Simulation summary

PBEsol on HSE06 geometries predicts that a pair made of a Cl substitutional on O and a Sc substitutional on Zr in monoclinic zirconium oxide (P21/c) (charge +1, spin 1/2, on the O site with 3 Zr at a mean 2.09 Å, about C1 symmetry, nucleus: Zr with 7 O at 2.04 to 2.27 Å, 2.18 Å from the atom with the most spin) (remark: this charge is never the stable one; the isotropic part is numerically unsure by about 3 MHz; the isotropic part lacks core polarization) has a ⁹¹Zr isotropic hyperfine coupling constant of 5.60 MHz. r2SCAN on HSE06 geometries predicts that a pair made of a Sc substitutional on Hf and a vacancy on the O sublattice in ordered Hf0.5Zr0.5O2 (Pc) (polar orthorhombic phase, Hf and Zr in alternate (001) planes, charge 0, spin 1/2, on the O site with 2 Hf and 1 Zr at a mean 2.11 Å, about C1 symmetry, nucleus: Zr with 6 O at 2.02 to 2.22 Å, with the most spin) (remark: the isotropic part is numerically unsure by about 3 MHz; the isotropic part lacks core polarization; in a test radical the isotropic part was over 25% off the all-electron value) has a ⁹¹Zr isotropic hyperfine coupling constant of -68.0 MHz.